We ran r2SCAN on Ti12AlSi5C6 (P-62m) and found that its ΔEf is -0.88 eV atom⁻¹.
When PtTiS2Te2 (P2/m) is calculated with rev-vdW-DF2, the ΔEf is -0.68 eV atom⁻¹.
Experimentally, SnSe2 (P-3m1) has a formation enthalpy of -124.7 kJ/mol (298 K). When tin diselenide (R-3m) is calculated with rev-vdW-DF2, the ΔEf is -0.33 eV atom⁻¹.
When Ti2NaO4 (Imm2) is calculated with r2SCAN, the ΔEf is -2.96 eV atom⁻¹.
When Mg2Pb4Se5Te (P-3m1) is calculated with PBEsol, the ΔEf is -0.69 eV atom⁻¹.
We ran PBEsol on Pb2BiInS5 (Cmc21) and found that its ΔEf is -0.52 eV atom⁻¹.
We ran BEEF-vdW on barium nickel niobate (P-3m1) (remark: doubtful: it includes the strain energy of another functional's geometry) and found that its ΔEf is -2.73 eV atom⁻¹.
We ran optPBE-vdW on AlFe2BiO6 (P4/mmm) and found that its ΔEf is -1.21 eV atom⁻¹.
When spinel magnesium orthogermanate is calculated with SevenNet-0 (machine-learned potential), the ΔEf is -2.37 eV atom⁻¹.
We ran MACE-MPA-0 (machine-learned potential) on Hf3SnPb2O9 (Cmmm) and found that its ΔEf is -2.67 eV atom⁻¹.
We ran WC on B6P3BiSb2 (P3m1) (remark: doubtful: it includes the strain energy of another functional's geometry) and found that its ΔEf is 0.21 eV atom⁻¹.
When Ti3Pt2NiSi3 (Cm) is calculated with r2SCAN, the ΔEf is -0.96 eV atom⁻¹.
When Co4MoTi5 (P4/mmm) is calculated with SOGGA, the ΔEf is -0.34 eV atom⁻¹.
We ran OFR2 on NiCoAs (P4/nmm) and found that its ΔEf is -0.23 eV atom⁻¹.
Experiment gives AlTa (phase not stated) a formation enthalpy of -19.2 kcal/mol, or -0.416 eV/atom (298 K). When AlTa (Pm-3m) is calculated with optB88-vdW, the ΔEf is 0.12 eV atom⁻¹.
When SrBaSbBr (R3m) is calculated with PBEsol+D3(BJ), the ΔEf is -1.62 eV atom⁻¹.
When Ga2CuV (P4/mmm) is calculated with PET-OMat-S (machine-learned potential), the ΔEf is -0.17 eV atom⁻¹.
When Co4EuSb3 (P4/mmm) is calculated with MACE-MPA-0 (machine-learned potential), the ΔEf is -0.13 eV atom⁻¹.
When BaSr2MgTe4 (P-1) is calculated with r2SCAN, the ΔEf is -1.73 eV atom⁻¹.
We ran SOGGA on HfAlGe (Cmcm) and found that its ΔEf is -0.53 eV atom⁻¹.
When In2LaNaI6 (R3) is calculated with r2SCAN, the ΔEf is -1.34 eV atom⁻¹.
When IrFeMoGe (F-43m) is calculated with r2SCAN (remark: not the ground state), the ΔEf is -0.07 eV atom⁻¹.
We ran PBEsol on FePdSrSb2 (F222) and found that its ΔEf is -0.49 eV atom⁻¹.
When Ca3Ga4Al2 (C2/m) is calculated with MS-PBEl, the ΔEf is -0.42 eV atom⁻¹.